Computed values

Q: What does r2SCAN+rVV10 give for the reaction Zn(C2H5)2(g) → ZnC2H5* + C2H5* (dissociative adsorption; ZnC2H5 goes to the N atom and C2H5 to the Ga atom) at two top atoms that face each other across a trough (bare Ga and bare N) on unpassivated clean GaN(10-10) surface (1.32 nm² supercell)?
A: The d_Zn-N (new bond, final state) is 1.90 Å and the d_C-Ga (new bond, final state) is 1.99 Å.